Computed values

## GaN(0001) with three Cl for every four top Ga atoms and adsorbed CH4, coverage 0.95 per nm², intact
r²SCAN+rVV10 results
remark: the slab has an unscreened polarization field
min. nonbonded d(H···Cl), H in adsorbate, Cl in surface: 3.15 angstrom
maximum change in C–H bond length upon adsorption: 0.001 angstrom